Q: What does LC-ωPBE-D3(BJ)/SMD//B3LYP-D4 give for aqueous-phase scission of the silicon–germanium bond in SiH₂F-GeH₃ (a molecular model for SiGe) by the OH⁻ ion (3 extra explicit H2O, [etchant] = 1 M, associative pathway) (remark: this method missed its lab check; no saddle was found, so a constrained structure stands in for it; in ωB97M-V/SMD it lies below a neighboring minimum, so is no barrier from that side)?
A: The G(TS1) − G(separated reactants) for Si–O bond formation with H transfer at 25 °C is 31.9 kJ/mol.

Task: estimate the DLPNO-CCSD(T)/CBS//B3LYP-D4 plus ωB97M-V/SMD solvation result for Si-O bond breaking by H2O in the water-solvated Si(OSiH₃)(OH)₂-OSiH₃ cluster model of SiO₂ (model with 3 extra explicit waters, reacting associatively in pure water) (remark: this method missed its lab check; in ωB97M-V/SMD it lies below a neighboring minimum, so is no barrier from that side).
Answer: activation free energy from the separated reactants to the first transition state (Si–O bond formation) at 25 °C 56.2 kJ/mol, ΔG(TS2, 2 H transfers) vs. separated reactants at 25 °C 98.8 kJ/mol, G(TS3, H transfer) − G(isolated reactants) at 25 °C 88.4 kJ/mol and G_rel of the 4th TS (Si–O bond-breaking step, 25 °C, separated reactants as reference) 83.4 kJ/mol

Task: estimate the r2SCAN-D4/SMD//B3LYP-D4 result for the aqueous cleavage of the Ge-O bond of Ge(OH)3-OGeH3 (a cluster model of GeO2) by water (3 further explicit waters, in pure water, associative path) (remark: this method missed its lab check; in ωB97M-V/SMD it lies below a neighboring minimum, so is no barrier from that side).
Answer: activation free energy from the separated reactants to the first transition state (Ge–O bond formation) at 25 °C 29.6 kJ/mol, ΔG(TS2, 2 H transfers) vs. separated reactants at 25 °C 44.2 kJ/mol and G(TS3, H transfer) − G(isolated reactants) at 25 °C 43.1 kJ/mol

Task: estimate the LC-ωPBE-D3(BJ)/SMD//B3LYP-D4 result for the breaking of the Si-O bond in a cluster model of SiO₂, SiF₃-OSiH₃, on reaction with H₃PO₄ in the aqueous phase (3 extra explicit H2O, [etchant] = 1 M, associative pathway) (remark: this method missed its lab check; in ωB97M-V/SMD it lies below a neighboring minimum, so is no barrier from that side).
Answer: activation free energy from the separated reactants to the first transition state (Si–O bond formation) at 25 °C 26.1 kJ/mol and G(TS3, H transfer) − G(isolated reactants) at 25 °C 11.5 kJ/mol

Task: estimate the r2SCAN-D4/SMD//B3LYP-D4 result for the aqueous oxidation of the Ge-Te bond of GeH2(OH)-TeGeH3 (a cluster model of GeTe) by Br2 (3 further explicit waters, etchant at 1 mol/L, multistep oxidation) (remark: this method missed its lab check; in ωB97M-V/SMD it lies below a neighboring minimum, so is no barrier from that side).
Answer: activation free energy from the separated reactants to the first transition state (Te–Br bond formation) at 25 °C 29.6 kJ/mol

Task: estimate the r2SCAN-D4/SMD//B3LYP-D4 result for the cleavage by aqueous H₃PO₄ of the Si-O bond of the SiF₂-O unit in cyclic SiF₂O(SiH₂O)₂ (a model cluster for strained SiO₂) (3 extra explicit H2O, [etchant] = 1 M, associative pathway) (remark: this method missed its lab check; in ωB97M-V/SMD it lies below a neighboring minimum, so is no barrier from that side).
Answer: activation free energy from the separated reactants to the first transition state (Si–O bond formation) at 25 °C 31.6 kJ/mol

Q: What does r2SCAN-D4/SMD//B3LYP-D4 give for the aqueous cleavage of the Ge-H bond of GeH(GeH3)2-H (a cluster model of germanium) by OH⁻ with N(CH3)4⁺ (3 further explicit waters, etchant at 1 mol/L, its parts already together, direct path with no adduct) (remark: this method missed its lab check; no saddle was found, so a constrained structure stands in for it)?
A: The Gibbs free energy of the first transition state (Ge-O bond formation and Ge-H bond cleavage) relative to the separated reactants at 25 °C is 116.7 kJ/mol.

Task: estimate the r2SCAN-D4/SMD//B3LYP-D4 result for the aqueous cleavage of the Si-Sn bond of SiH2(OH)-SnH3 (a cluster model of SiGeSn) by HF (3 further explicit waters, etchant at 1 mol/L, associative path) (remark: this method missed its lab check; in ωB97M-V/SMD it lies below a neighboring minimum, so is no barrier from that side).
Answer: ΔG_TS1 vs. isolated reactants (Si–F bond making plus 2 H transfers, T = 25 °C) 45.6 kJ/mol and ΔG(TS2, 2 H transfers) vs. separated reactants at 25 °C 42.9 kJ/mol